formation of C* and O* from CO* on Mo(321) already covered by 9.0 CO per nm², supercell area of 1.11 nm² / r2SCAN+rVV10//rev-vdW-DF2 (remark: the same calculation in rev-vdW-DF2 missed its lab check on clean surfaces' barriers; the surface itself rearranges; the layer rearranges into a lower form than its reference; the layer has a lower arrangement that the search missed; counts from the reactant's rearranged layer; the search may have missed a lower arrangement of the layer; no saddle was found on the path) / energy of the proposed path's top above the adsorbed reactant: 0.01 eV
Hf(NH$_{2}$)Cl$_{4}$* → Hf(HCl)(NH)Cl$_{3}$* on Hf/N-terminated HfN(100) / optB88-vdW//rev-vdW-DF2 (remark: the same calculation in rev-vdW-DF2 missed its lab check; no saddle was found on the path) / energy of the proposed path's top above the adsorbed reactant: 1.85 eV